DFT results

| formula | system | functional | remark | result |
|---|---|---|---|---|
| bare W(110) | reaction HfCp(NMe2)3 → C11H22HfN3* + H* (by C-H scission; HfCp(NMe2)3 = (cyclopentadienyl)tris(dimethylamido)hafnium) at a full inhibitor layer of trimethoxy(propyl)silane (bound by Si(nPr)(OMe)3 → SiC5H13O2* + CH2O* + ½ H2; 2.0 per nm²), 1.48 nm² cell, gas at 10 Pa | transition-state theory on optB88-vdW//r2SCAN+rVV10 | not checked against measurements; a product has no bond to the surface, and might desorb; the inhibitors move aside, over an unknown barrier; with estimated vibrations | log10 of the backward rate constant (s⁻¹) at 250 °C 4.8 |
| clean TiN(100) | reaction MoOCl4 → MoOCl3* + Cl* at a full inhibitor layer of ethanol (bound by EtOH → C2H5O* + ½ H2; 6.7 per nm²), A = 1.78 nm², P = 10 Pa | transition-state theory on optB88-vdW//r2SCAN+rVV10 | not checked against measurements; a product has no bond to the surface, and might desorb; each molecule is taken to wait as the bound ion; with estimated vibrations | log10 of the backward rate constant (s⁻¹) at 400 °C 7.8 |
| clean Mo(110) | reaction Mo(PhEt)2 → C16H19Mo* + H* (by C-H scission; Mo(PhEt)2 = bis(ethylbenzene)molybdenum) at a full inhibitor layer of trimethoxy(propyl)silane (bound by Si(nPr)(OMe)3 → SiC5H13O2* + CH2O* + ½ H2; 2.0 per nm²), less one molecule per cell,, A = 1.54 nm², P = 10 Pa | transition-state theory on r2SCAN+rVV10 | not checked against measurements; from a constrained structure, not a true saddle; with estimated vibrations | log10 of the backward rate constant (s⁻¹) at 250 °C 2.4; log10 of the reaction probability per surface collision at 250 °C 0.0 |
| clean Ru(0001) | reaction RuO4 → RuO3* + O* at a full inhibitor layer of benzenethiol (bound by PhSH → C6H5* + S* + ½ H2; 1.9 per nm²), A = 1.57 nm², P = 10 Pa | transition-state theory on rev-vdW-DF2//r2SCAN+rVV10 | not checked against measurements; other bonds change too; with estimated vibrations | log10 of the backward rate constant (s⁻¹) at 250 °C -4.0 |
| amorphous HfO2 with 6.7 OH/nm² | reaction O-[C5H13O2Si]* + Hf(OtBu)4 → O-Hf(OtBu)3* + [C5H13O2Si]OtBu* (Hf(OtBu)4 = tetrakis(tert-butoxo)hafnium) at a full inhibitor layer of trimethoxy(propyl)silane (bound by Si(nPr)(OMe)3 + H* → SiC5H13O2* + CH4O; 2.5 per nm²), A = 1.19 nm², P = 10 Pa | transition-state theory on optB88-vdW//r2SCAN+rVV10 | not checked against measurements; a higher saddle may lie on the way; an unconfirmed saddle; one patch of a glass that a learned potential made; other bonds change too; with estimated vibrations | log10 of the backward rate constant (s⁻¹) at 250 °C 3.0 |
| amorphous Si3N4 with 4.3×10¹⁴ cm⁻² NH2 and 4.3×10¹⁴ cm⁻² NH | reaction N-H* + MoO2Cl2 → N-MoO2Cl* + HCl at a full inhibitor layer of benzenethiol (bound by PhSH + NH2* → C6H5S* + NH3; 3.4 per nm²), less one molecule per cell,, A = 1.16 nm², P = 10 Pa | transition-state theory on rev-vdW-DF2//r2SCAN+rVV10 | not checked against measurements; its edge-sharing tetrahedra may be unusually reactive; one patch of a glass that a learned potential made; other bonds change too; the slab has a lower form; with estimated vibrations | log10 of the backward rate constant (s⁻¹) at 400 °C 6.3; Arrhenius activation energy of the gaseous product's desorption step, 400 °C 0.67 eV; log10(k_des/s⁻¹) of the gaseous product at 400 °C 10.1 |
| amorphous Al2O3 with 7.2 OH/nm² | reaction O-H* + PH3 → O-PH2* + H2, A = 1.11 nm², P = 10 Pa | transition-state theory on rev-vdW-DF2//r2SCAN+rVV10 | this method missed its lab check on sticking probabilities; one patch of a glass that a learned potential made; other bonds change too; the slab has a lower form | log10 of the backward rate constant (s⁻¹) at 250 °C -9.2; log10 of the reaction probability per surface collision at 250 °C -22.0 |
| bare Cu(111) | reaction [C4H9O3P]H* + Hf(OtBu)4 → [C4H9O3P]Hf(OtBu)3* + tBuOH (Hf(OtBu)4 = tetrakis(tert-butoxo)hafnium) at a full inhibitor layer of butylphosphonic acid (bound by BuPO3H2 → PC4H10O3* + ½ H2; 5.4 per nm²), less one molecule per cell,, 1.48 nm² cell, gas at 10 Pa | transition-state theory on r2SCAN+rVV10 | not checked against measurements; a chelated product may be lower; a higher saddle may lie on the way; a product has no bond to the surface, and might desorb; an unconfirmed saddle; the reference layer relaxed to a lower form; with estimated vibrations | log10 of the backward rate constant (s⁻¹) at 250 °C -1.0 |
| bare C54 TiSi2(001) surface | reaction MoO2(acac)2 → MoO(acac)2* + O* (with further changes of bonds; MoO2(acac)2 = bis(acetylacetonato)dioxomolybdenum), A = 1.57 nm², P = 10 Pa | transition-state theory on rev-vdW-DF2//r2SCAN+rVV10 | this method missed its lab check on sticking probabilities; a higher saddle may lie on the way; its electronic state is in doubt; other bonds change too; the slab has a lower form | log10 of the backward rate constant (s⁻¹) at 250 °C 8.4; log10 of the reaction probability per surface collision at 250 °C 0.0 |